Calculated properties

orthorhombic Zr<sub>3</sub>O<sub>4</sub> (space group Fmmm, #69)
functional: v2-sregTM
density of states within about 0.4 eV of the Fermi level: 0.242 states/eV per atom

Sr8AsP5 (space group I-4), Ca substituting for Sr (site 1 of 2), 12.5% Ca
functional: r²SCAN+rVV10
density of states within about 0.4 eV of the Fermi level: 0.826 states/eV per atom

trigonal Nb<sub>2</sub>ZrK<sub>3</sub>O<sub>9</sub> (space group P-3m1, #164), neutral vacant K site (site 1 of 2), 30-atom simulation cell
functional: EV93
density of states within about 0.4 eV of the Fermi level: 0.505 states/eV per atom

cubic Zn<sub>3</sub>Hf<sub>3</sub>N (space group Fd-3m, #227), Co substitutional on Zn (12-fold site), 1 of 12 replaced
functional: DFT-PBEsol
density of states within about 0.4 eV of the Fermi level: 0.578 states/eV per atom